Task: estimate the rev-vdW-DF2 result for SiCl₃OC(CH₃)(CHC(CH₃)(O))* → SiCl₂OC(CH₃)(CHC(CH₃)(O))* + Cl* on Si-terminated CoSi₂(111).
Answer: Si-Cl distance in the transition state (breaking bond) 2.26 Å, magnitude of the transition state's imaginary frequency (rigid slab) 122 cm-1, net Bader charge on the adsorbate in the transition state -1.54 e and zero-point correction to the forward barrier -0.04 eV

Task: estimate the rev-vdW-DF2 result for the splitting of adsorbed SiCl₂CH₃ into adsorbed SiClCH₃ and one chlorine adatom on the silicon-terminated (101̄1) plane of hexagonal MoSi₂.
Answer: Si-Cl distance in the transition state (breaking bond) 2.35 Å, magnitude of the transition state's imaginary frequency (rigid slab) 22 cm-1, net Bader charge on the adsorbate in the transition state -0.39 e and zero-point correction to the forward barrier -0.03 eV

Q: What does rev-vdW-DF2 give for the reaction SiClCH3* → SiCH3* + Cl* on Si-terminated NiSi2(111)?
A: The Si-Cl distance in the transition state (breaking bond) is 2.51 Å, the magnitude of the transition state's imaginary frequency (rigid slab) is 134 cm-1, the net Bader charge on the adsorbate in the transition state is -0.23 e and the zero-point correction to the forward barrier is -0.02 eV.

Task: estimate the rev-vdW-DF2 result for bond scission in SiHCl* yielding SiH* + Cl* on Si-terminated HfSi(210) (axes chosen so that b < c < a).
Answer: Si-Cl distance in the transition state (breaking bond) 2.74 Å, magnitude of the transition state's imaginary frequency (rigid slab) 50 cm-1, net Bader charge on the adsorbate in the transition state -0.83 e and zero-point correction to the forward barrier -0.01 eV

Task: estimate the rev-vdW-DF2 result for the reaction SiCl2F2* → SiClF2* + Cl* on Si/Ti-terminated C54-TiSi2(131) (axes a < b < c).
Answer: Si-Cl distance in the transition state (breaking bond) 2.12 Å, magnitude of the transition state's imaginary frequency (rigid slab) 96 cm-1, net Bader charge on the adsorbate in the transition state -0.25 e and zero-point correction to the forward barrier -0.03 eV

Task: estimate the rev-vdW-DF2 result for SiClF₂(ads) → SiF₂(ads) + Cl(ads) on CoSi(100) with mixed Co/Si termination.
Answer: Si-Cl distance in the transition state (breaking bond) 2.68 Å, magnitude of the transition state's imaginary frequency (rigid slab) 79 cm-1, net Bader charge on the adsorbate in the transition state -0.37 e and zero-point correction to the forward barrier -0.01 eV

Q: What does rev-vdW-DF2 give for SiHCl₃* -> SiHCl₂* + Cl* on PtSi(011) with Si termination, in the b < a < c setting (remark: the saddle is mainly another motion than the bond's breaking)?
A: The Si-Cl distance in the transition state (breaking bond) is 2.13 Å, the magnitude of the transition state's imaginary frequency (rigid slab) is 92 cm-1, the net Bader charge on the adsorbate in the transition state is -0.26 e and the zero-point correction to the forward barrier is -0.02 eV.

Task: estimate the rev-vdW-DF2 result for the decomposition of surface-bound SiClCH₃ to surface-bound SiCH₃ and chlorine adatom on Ru(0001).
Answer: Si-Cl distance in the transition state (breaking bond) 2.50 Å, magnitude of the transition state's imaginary frequency (rigid slab) 80 cm-1, net Bader charge on the adsorbate in the transition state 0.18 e and zero-point correction to the forward barrier -0.01 eV

Q: What does rev-vdW-DF2 give for the reaction SiCl4* → SiCl3* + Cl* on Si-terminated TaSi2(10-12)?
A: The Si-Cl distance in the transition state (breaking bond) is 2.17 Å, the magnitude of the transition state's imaginary frequency (rigid slab) is 91 cm-1, the net Bader charge on the adsorbate in the transition state is -0.25 e and the zero-point correction to the forward barrier is -0.02 eV.

Q: What does rev-vdW-DF2 give for SiCl₃I(ads) → SiCl₂I(ads) + Cl(ads) on NiSi(111) with mixed Ni/Si termination?
A: The Si-Cl distance in the transition state (breaking bond) is 2.47 Å, the magnitude of the transition state's imaginary frequency (rigid slab) is 149 cm-1, the net Bader charge on the adsorbate in the transition state is -0.53 e and the zero-point correction to the forward barrier is -0.05 eV.

Task: estimate the rev-vdW-DF2 result for the decomposition of surface-bound SiCl₄ to surface-bound SiCl₃ and chlorine adatom on W(110) (remark: the saddle is mainly another motion than the bond's breaking).
Answer: Si-Cl distance in the transition state (breaking bond) 2.08 Å, magnitude of the transition state's imaginary frequency (rigid slab) 128 cm-1, net Bader charge on the adsorbate in the transition state -0.26 e and zero-point correction to the forward barrier -0.01 eV

Q: What does rev-vdW-DF2 give for the reaction SiCl* → Cl* + Si* on Si-terminated MnP-type RhSi(011) (axes b < a < c)?
A: The Si-Cl distance in the transition state (breaking bond) is 2.31 Å, the magnitude of the transition state's imaginary frequency (rigid slab) is 84 cm-1, the net Bader charge on the adsorbate in the transition state is 0.14 e and the zero-point correction to the forward barrier is -0.01 eV.